Computed values

Formula & Theory & Remark & Result \\
\hline
Pb(111) on ZrO2(110) (polar orthorhombic hafnia structure) & r2SCAN+rVV10 with HSE06 band edges & - & Schottky barrier to the conduction band 2.04 eV \\
AlP(001)–Ti$_5$Ge$_3$ interface & r2SCAN with HSE06 band edges & this method failed a lab check: a barrier's change between two contacts on one III–V crystal; this method failed a lab check: a barrier's change between two nitrides or other such compounds on Si or Ge & Schottky barrier to the conduction band 0.66 eV; Schottky barrier to the valence band 1.59 eV \\
4H-SiC(0001)–ScP interface & r2SCAN with HSE06 band edges & this method failed its lab check & Schottky barrier to the conduction band 1.48 eV; Schottky barrier to the valence band 1.66 eV \\
AlP(110)–Pb interface & r2SCAN with HSE06 band edges & this method failed a lab check: a barrier's change between two contacts on one III–V crystal; this method failed a lab check: a barrier's change between two nitrides or other such compounds on Si or Ge & Schottky barrier to the conduction band 0.98 eV; Schottky barrier to the valence band 1.27 eV \\